Task: estimate the GGA-PBE result for Li3FeO4(O2) (P-4c2).
Answer: volume per atom 12.4 A^3/atom